Computed values

| Compound | System | Theory | Remark | Result |
|---|---|---|---|---|
| N vacancy near the Si$_{3}$N$_{4}$/Al$_{0.25}$Ga$_{0.75}$N interface, polar faces of Al$_{0.25}$Ga$_{0.75}$N | distance into Al$_{0.25}$Ga$_{0.75}$N from interface 1 of 3.9 Å, interface 1 being the metal-polar (0001) face of Al$_{0.25}$Ga$_{0.75}$N against Si$_{3}$N$_{4}$, neighbours 4 Ga | r2SCAN | one site in one model; a metastable level in HSE06; the same calculation in HSE06 missed its lab check | ε(+3/+2) − E$_{VBM}$, Al$_{0.25}$Ga$_{0.75}$N 0.09 eV; ε(+2/+1) − E$_{VBM}$, Al$_{0.25}$Ga$_{0.75}$N 0.06 eV |
| an N vacancy near the interface of SiO2 on the polar faces of Al0.25Ga0.75N | 5.8 Å into the Al0.25Ga0.75N from interface 2, the N face, (000-1), of Al0.25Ga0.75N against SiO2, at a site bonded to 2 Al + 2 Ga | r2SCAN | one site in one model; includes a wider rearrangement of the stack; not converged with the cell's size; an unsure charge correction; the same calculation in HSE06 missed its lab check | ε(+3/+1) − E$_{VBM}$, Al$_{0.25}$Ga$_{0.75}$N 0.27 eV |
| near-interface V_N–Cl defect in the Al$_{2}$O$_{3}$/Al$_{0.25}$Ga$_{0.75}$N(0001) stack | 1.5 Å into the Al$_{0.25}$Ga$_{0.75}$N from its (0001) gallium-face interface with Al$_{2}$O$_{3}$ (interface 1) | TASK | one site in one model; the same calculation in HSE06 missed its lab check | ε(+2/0) − E$_{VBM}$, Al$_{0.25}$Ga$_{0.75}$N 3.08 eV |